We ran r2SCAN with spin-orbit coupling, self-consistent on L10 NiPt (P4/mmm, No. 123) and found that its magnetic anisotropy energy density K calculated self-consistently with r²SCAN is 3.27 MJ/m³ and its magnetocrystalline anisotropy energy (MAE) per magnetic atom from self-consistent r²SCAN calculations is 0.535 meV. We ran r2SCAN with spin-orbit coupling, self-consistent on CdMn2I6 (P-31m, No. 162) and found that its magnetic anisotropy energy density K calculated self-consistently with r²SCAN is -0.14 MJ/m³ and its magnetocrystalline anisotropy energy (MAE) per magnetic atom from self-consistent r²SCAN calculations is -0.138 meV. We ran r2SCAN with spin-orbit coupling, self-consistent on Zr3Co8Zn (R3m) and found that its magnetic anisotropy energy density K calculated self-consistently with r²SCAN is 0.14 MJ/m³ and its magnetocrystalline anisotropy energy (MAE) per magnetic atom from self-consistent r²SCAN calculations is 0.017 meV. When LuFe4B (P6/mmm) is calculated with r2SCAN with spin-orbit coupling, self-consistent, the magnetic anisotropy energy density K calculated self-consistently with r²SCAN is -1.197 MJ/m³ and the magnetocrystalline anisotropy energy (MAE) per magnetic atom from self-consistent r²SCAN calculations is -0.143 meV. We ran r2SCAN with spin-orbit coupling, self-consistent on Y6MnBi2 (P-62m) and found that its magnetic anisotropy energy density K calculated self-consistently with r²SCAN is 0.17 MJ/m³ and its magnetocrystalline anisotropy energy (MAE) per magnetic atom from self-consistent r²SCAN calculations is 0.278 meV.